formula  system  theory  remark  result
NH3-assisted Ge-Si hydrolysis step in aqueous etching of SiGe (modeled by the GeH3-SiH3 cluster)  extra explicit H2O: 3, etchant: 1 mol/L, pathway: direct, no adduct  r2SCAN-D4/SMD//B3LYP-D4  this method missed its lab check; the change with temperature is unreliable; rough, as its top isn't a saddle; ωB97M-V's barriers for Ge and SiGe are far above those from measured etch rates  log₁₀(k_TST/s⁻¹) per bond (80 °C, [etchant] = 1 M) -10.9
Si-C bond scission of Si(OH)3-C6H5 by water in aqueous solution (cluster model of an as-made or plasma-exposed low-k film)  direct reaction in pure water with 3 more waters included explicitly, no intermediate adduct  ωB97M-V/C-PCM//B3LYP-D4  this method missed its lab check; the change with temperature is unreliable  per-bond log10 TST rate (rate in s⁻¹) in water alone at T = 80 °C -14.0; per-bond log10 TST rate (rate in s⁻¹) in water alone at T = 160 °C -10.8
Zr-O bond scission in Zr(OSiH3)2(OH)-OSiH3 (Zr silicate cluster model) by aqueous HF in the presence of H3O⁺  extra explicit H2O: 3, etchant: 1 mol/L, preassociated, pathway: metal binds incoming ligand first  PBE0-D3(BJ)/SMD//B3LYP-D4  this method missed its lab check; the change with temperature is unreliable; the metal has fewer neighbors than in many solids, so may react far more easily than its film; the metal may hold too few waters; ωB97M-V's barriers on metals are below measured ones; forms with a further bridge, which can be much lower, were left out  log₁₀(k_TST/s⁻¹) per bond (80 °C, [preassociated etchant] = 1 M) 6.9
reaction in water of the OH⁻ anion with the silicon nitride model compound Si(OH)3-NH2 to break the Si–N bond  6 added explicit waters, c(etchant) = 1 mol/L, along the associative path  LC-ωPBE-D3(BJ)/SMD//B3LYP-D4  this method missed its lab check; the change with temperature is unreliable; ωB97M-V's Si-N barriers are far below those from measured etch rates  log₁₀(k_TST/s⁻¹) per bond (80 °C, [etchant] = 1 M) 5.9
the aqueous cleavage of the Zr-N bond of Zr(OH)3-NHZr(OH)3 (a cluster model of the oxidised surface of a nitride of Zr) by OH⁻  3 further explicit waters, etchant at 1 mol/L, hydrolysis  PBE0-D3(BJ)/SMD//B3LYP-D4  this method missed its lab check; the change with temperature is unreliable; the metal has fewer neighbors than in many solids, so may react far more easily than its film; the metal may hold too few waters; ωB97M-V's barriers on metals are below measured ones; forms with a further bridge, which can be much lower, were left out  log₁₀(k_TST/s⁻¹) per bond (80 °C, [etchant] = 1 M) 5.2
Ge–Ge bond rupture on HF2⁻ attack in aqueous medium (germanium represented by the cluster GeH2(GeH3)–GeH3)  without additional explicit water molecules, etchant 1 mol L⁻¹, direct path (no adduct)  r2SCAN-D4/SMD//B3LYP-D4  this method missed its lab check; the change with temperature is unreliable; with so few waters the barrier may be far off; ωB97M-V's barriers for Ge and SiGe are far above those from measured etch rates  log₁₀(k_TST/s⁻¹) per bond (80 °C, [etchant] = 1 M) -7.1
the aqueous cleavage of the Si-H bond of SiH(GeH3)2-H (a cluster model of SiGe) by OH⁻ with N(CH3)4⁺  3 further explicit waters, etchant at 1 mol/L, its parts already together, associative path  r2SCAN-D4/SMD//B3LYP-D4  this method missed its lab check; the change with temperature is unreliable; rough, as its top isn't a saddle  log₁₀(k_TST/s⁻¹) per bond (80 °C, [preassociated etchant] = 1 M) 1.8
NH3-mediated Si–O bond scission in the SiO2 model cluster Si(OSiH3)3-OH in water  3 added explicit waters, c(etchant) = 1 mol/L, along the associative path  ωB97M-V/C-PCM//B3LYP-D4  this method missed its lab check; the change with temperature is unreliable  log₁₀(k_TST/s⁻¹) per bond (80 °C, [etchant] = 1 M) -10.1
the aqueous cleavage of the Si-O bond of Si(OH)3-OAs(OH)2 (a cluster model of arsenic-doped oxide) by HF2⁻ with NH4⁺  3 further explicit waters, etchant at 1 mol/L, its parts already together, associative path  ωB97M-V/C-PCM//B3LYP-D4  this method missed its lab check; the change with temperature is unreliable  log₁₀(k_TST/s⁻¹) per bond (80 °C, [preassociated etchant] = 1 M) 4.3
the aqueous cleavage of the Si-O bond of SiF3-OSiH3 (a cluster model of SiO2) by H3PO4  6 further explicit waters, etchant at 1 mol/L, associative path  LC-ωPBE-D3(BJ)/SMD//B3LYP-D4  this method missed its lab check; the change with temperature is unreliable  log₁₀(k_TST/s⁻¹) per bond (80 °C, [etchant] = 1 M) 4.2; log₁₀(k_TST/s⁻¹) per bond (160 °C, [etchant] = 1 M) 4.0
the aqueous cleavage of the Ge-O bond of Ge(OH)3-OGe(OH)3 (a cluster model of GeO2) by HF  1 further explicit water, etchant at 1 mol/L, associative path  r2SCAN-D4/SMD//B3LYP-D4  this method missed its lab check; the change with temperature is unreliable  log₁₀(k_TST/s⁻¹) per bond (80 °C, [etchant] = 1 M) 7.7
the aqueous cleavage of the Si-H bond of Si(OSiH3)(SiH3)2-H (a cluster model of silicon's native oxide) by water (helped by NH3)  3 further explicit waters, etchant at 1 mol/L, associative path  PBE0-D3(BJ)/SMD//B3LYP-D4  this method missed its lab check; the change with temperature is unreliable  log₁₀(k_TST/s⁻¹) per bond (80 °C, [etchant] = 1 M) 2.8
B–O bond cleavage in B(OH)2-OSi(OH)3 (a borosilicate glass cluster model) by H3PO4 in aqueous solution  no extra explicit H2O, [etchant] = 1 M, associative mechanism  PBE0-D3(BJ)/SMD//B3LYP-D4  this method missed its lab check; the change with temperature is unreliable  log₁₀(k_TST/s⁻¹) per bond (80 °C, [etchant] = 1 M) 4.0; log₁₀(k_TST/s⁻¹) per bond (160 °C, [etchant] = 1 M) 3.9
Si-H bond scission in Si(SiH3)F2-H by HF plus H3O⁺ in aqueous solution (model of silicon)  with 3 extra water molecules treated explicitly, 1 mol L⁻¹ preassembled etchant, via an associative pathway  PBE0-D3(BJ)/SMD//B3LYP-D4  this method missed its lab check; the change with temperature is unreliable  log₁₀(k_TST/s⁻¹) per bond (80 °C, [preassociated etchant] = 1 M) 1.8
the aqueous cleavage of the Si-O bond of Si(OH)3-OSi(OH)3 (a cluster model of SiO2) by acid hydrolysis with H3O⁺  6 further explicit waters, etchant at 1 mol/L, associative path  ωB97M-V/C-PCM//B3LYP-D4  this method missed its lab check; the change with temperature is unreliable; a lower path may exist; probably too high, as the hydronium must stay beside the bond  log₁₀(k_TST/s⁻¹) per bond (80 °C, [etchant] = 1 M) -0.7; log₁₀(k_TST/s⁻¹) per bond (160 °C, [etchant] = 1 M) -0.2
Sc–O bond cleavage in ScCl2(H2O)-OSc(OH)2(H2O) (a cluster model of Sc2O3) by H2O2 in aqueous solution with the reagent's O–O bond left intact  extra explicit waters: 3, etchant: 1 M, path: new group binds to the metal first  PBE0-D3(BJ)/SMD//B3LYP-D4  this method missed its lab check; the change with temperature is unreliable; the metal has fewer neighbors than in many solids, so may react far more easily than its film; the metal may hold too few waters; ωB97M-V's barriers on metals are below measured ones; forms with a further bridge, which can be much lower, were left out  log₁₀(k_TST/s⁻¹) per bond (80 °C, [etchant] = 1 M) 5.7
aqueous peracetic acid–HF oxidation of the Si–Si bond of Si(SiH3)2F–SiH3 as a molecular model of silicon  3 extra waters included explicitly, relative to the preassociated etchant at 1 M, multistep oxidation path  ωB97M-V/C-PCM//B3LYP-D4  this method missed its lab check; the change with temperature is unreliable  log₁₀(k_TST/s⁻¹) per bond (80 °C, [preassociated etchant] = 1 M) -3.5
In–As bond oxidation in In(OH)2(H2O)-AsH2 (InAs cluster model) by aqueous H2O2  3 extra explicit H2O, [etchant] = 1 M, multistep oxidation pathway  ωB97M-V/SMD//B3LYP-D4  this method missed its lab check; probably too high, as this functional overestimates saddles with a long O-O bond; the metal has fewer neighbors than in many solids, so may react far more easily than its film; the metal may hold too few waters; ωB97M-V's barriers on metals are below measured ones  log₁₀(k_TST/s⁻¹) per bond (25 °C, [etchant] = 1 M) -7.6
Sc-O bond breaking by HF2⁻(aq) in Sc2O3 modeled as a ScF2(H2O)-OSc(OH)2(H2O) cluster  extra explicit waters: 3, etchant: 1 M, path: new group binds to the metal first  ωB97M-V/C-PCM//B3LYP-D4  this method missed its lab check; the change with temperature is unreliable; the metal has fewer neighbors than in many solids, so may react far more easily than its film; the metal may hold too few waters; ωB97M-V's barriers on metals are below measured ones; forms with a further bridge, which can be much lower, were left out  log₁₀(k_TST/s⁻¹) per bond (80 °C, [etchant] = 1 M) 6.0
F⁻-induced Si-O bond rupture with NH4⁺ present in the Si(OSiH3)3-OSiH3 cluster model of SiO2 in aqueous media  with 3 extra water molecules treated explicitly, 1 mol L⁻¹ preassembled etchant, via an associative pathway  r2SCAN-D4/SMD//B3LYP-D4  this method missed its lab check; the change with temperature is unreliable  log₁₀(k_TST/s⁻¹) per bond (80 °C, [preassociated etchant] = 1 M) -0.1
the aqueous oxidation of the Si-C bond of SiF3-CH2SiH3 (a cluster model of SiC or SiCO) by H2O2 with F⁻  3 further explicit waters, etchant at 1 mol/L, its parts already together, multistep oxidation  LC-ωPBE-D3(BJ)/SMD//B3LYP-D4  this method missed its lab check; the change with temperature is unreliable  log₁₀(k_TST/s⁻¹) per bond (80 °C, [preassociated etchant] = 1 M) -8.1
the aqueous cleavage of the Ge-S bond of Ge(OH)3-SGeH3 (a cluster model of sulfur-passivated germanium) by HF  3 further explicit waters, etchant at 1 mol/L, associative path  PBE0-D3(BJ)/SMD//B3LYP-D4  this method missed its lab check; the change with temperature is unreliable  log₁₀(k_TST/s⁻¹) per bond (80 °C, [etchant] = 1 M) 1.3
Zr-O bond breaking by OH⁻(aq) in ZrO2 modeled as a ZrF3-OZr(OH)3 cluster  with 3 extra water molecules treated explicitly, 1 mol L⁻¹ etchant, via hydrolysis  PBE0-D3(BJ)/SMD//B3LYP-D4  this method missed its lab check; the change with temperature is unreliable; the metal has fewer neighbors than in many solids, so may react far more easily than its film; the metal may hold too few waters; ωB97M-V's barriers on metals are below measured ones; forms with a further bridge, which can be much lower, were left out  log₁₀(k_TST/s⁻¹) per bond (80 °C, [etchant] = 1 M) 4.4
the aqueous cleavage of the Si-N bond of SiF2-NH in the ring SiF2NH(SiH2NH) (a cluster model of silicon nitride) by OH⁻  3 further explicit waters, etchant at 1 mol/L, associative path  r2SCAN-D4/SMD//B3LYP-D4  this method missed its lab check; the change with temperature is unreliable; ωB97M-V's Si-N barriers are far below those from measured etch rates  log₁₀(k_TST/s⁻¹) per bond (80 °C, [etchant] = 1 M) 6.4